Calculated properties

Within RPBE//rev-vdW-DF2, the dissociation of adsorbed BC into adsorbed B and C on the Al-terminated (110) surface of Al3Ta (remark: not checked against measurements) is found to have a reaction energy relative to isolated adsorbed species, without coadsorbate interactions of 1.70 eV.
The reaction Si-OH + H2 → Si-H + H2O of one molecule with one Si-OH bond in amorphous SiO2 (OH/Si = 1/6, modeled as Si36O75H6) (at one 1.62 Å bond selected for a low transition-state energy, attacked Si coordinated by 4 O, leaving O by 1 H and 1 Si, Si–O–H angle 114°) was studied in rev-vdW-DF2 on r2SCAN+rVV10 geometries (remark: the same calculation in r2SCAN+rVV10 missed its lab check on reaction energies; the glass is a bond-switching model), where its final-state energy relative to the free reactant molecule and pristine glass (by-product in the gas phase, negative if exoergic) equals 1.09 eV.